First-principles data

compound, symmetry, method, cell volume per atom [Å³ per atom]
tetragonal CoNi4Si10, I4/m, SevenNet-l3i5 (machine-learned potential), 13